Simulation summary

Within r2SCAN meta-GGA, Ca₃Mg₇In₄ (C2/m, no. 12) is found to have a colour CIELAB (L*) of 85, a colour CIELAB (a*) of -1, a colour CIELAB (b*) of 1 and a colour CIELAB (C*) of 1.
LaCuGa₂Al₄ (P4/mmm, no. 123) was studied in r2SCAN meta-GGA, where its colour CIELAB (L*) equals 79, its colour CIELAB (a*) equals 1, its colour CIELAB (b*) equals -3 and its colour CIELAB (C*) equals 3.
Within r2SCAN meta-GGA, Co₆RhIr (P6̄m2, no. 187) is found to have a colour CIELAB (L*) of 86, a colour CIELAB (a*) of -1, a colour CIELAB (b*) of -1 and a colour CIELAB (C*) of 2.
Y₃S₄ (Cmmm, no. 65) was studied in r2SCAN meta-GGA, where its colour CIELAB (L*) equals 38, its colour CIELAB (a*) equals 0.00, its colour CIELAB (b*) equals -12 and its colour CIELAB (C*) equals 12.
LaCoAl₆ (P4/mmm, no. 123) was studied in r2SCAN meta-GGA, where its colour CIELAB (L*) equals 79, its colour CIELAB (a*) equals 1, its colour CIELAB (b*) equals -2 and its colour CIELAB (C*) equals 2.
Within r2SCAN meta-GGA, MgPt2Al2 (Pmmn) is found to have a colour CIELAB (L*) of 84, a colour CIELAB (a*) of -1, a colour CIELAB (b*) of 15 and a colour CIELAB (C*) of 15.
Within r2SCAN meta-GGA, Cr₂CoIr (I4/mmm, no. 139) is found to have a colour CIELAB (L*) of 82, a colour CIELAB (a*) of -1, a colour CIELAB (b*) of 1 and a colour CIELAB (C*) of 2.
Mg₂Pt₂In (Immm, no. 71) was studied in r2SCAN meta-GGA, where its colour CIELAB (L*) equals 75, its colour CIELAB (a*) equals 3, its colour CIELAB (b*) equals 7 and its colour CIELAB (C*) equals 8.